crystal, space group, system, functional, calculated band gap Eg [eV]
InGeTe₃, "P3̄1m, trigonal", "nanosheet, 4-layer", HSE12, 1.38